Computed values

We ran SevenNet-0 (machine-learned potential) on an oxygen-for-nitrogen substitution (site 3 of 3) in Zr6CN3 (space group R3, no. 146) (1/9 substitution) and found that its substitution energy is -1.6 eV.
When a silver-for-rhenium substitution in Re2C (space group P63/mmc, no. 194) (1/16 substitution) is calculated with LDA (remark: doubtful: it includes the strain energy of another functional's geometry), the substitution energy is 4.5 eV.
We ran PBEsol on a mercury-for-aluminum substitution in NaCl-type aluminium arsenide (1/16 substitution) (remark: doubtful) and found that its substitution energy is 1.2 eV.
When a bismuth-for-titanium substitution in Sr3ZrTi2O9 (space group P-3, no. 147) (1/6 substitution) is calculated with SevenNet-l3i5 (machine-learned potential), the substitution energy is 7.6 eV.